Simulation summary

r²SCAN run on amorphous InGaZnO₄, O atom (neighbours Ga at 1.83 Å (which has 3 O), Zn at 1.91 Å (4 O), Zn at 1.97 Å (4 O); 3.16 Å from the defect) at an O vacancy holding one H (charge 0; as H on metal; the missing O was bonded to 1 Ga and 2 Zn; nearest metals Ga at 1.9 Å, Zn at 1.9 Å, Zn at 2.2 Å, Zn at 3.4 Å and Ga at 3.8 Å) (remark: not checked against measurements; a learned potential made the glass; it may ionize in a larger cell; this form is never the stable one in HSE06) finished: oxygen-17 isotropic hyperfine coupling (HFC) = -85.0 MHz, principal ¹⁷O hyperfine coupling constant of smallest magnitude = -76.0 MHz, principal ¹⁷O hyperfine coupling constant of intermediate magnitude = -76.0 MHz, ¹⁷O hyperfine principal value (largest in magnitude) = -104 MHz